Simulation summary

r2SCAN run on Ti2Ru2Pt2Al (I4/mmm) finished: volume = 14.6 Å³/atom
r2SCAN run on Co4 Cr2 O16 Sc3 V3 (P21) finished: volume = 10.9 Å³/atom